First-principles data

Q: What does DFT (r2SCAN) give for ZrHf3 in Pmm2?
A: The elastic stiffness C44 is 54.3 GPa, the elastic stiffness C55 is 56.3 GPa and the elastic stiffness C66 is 54.3 GPa.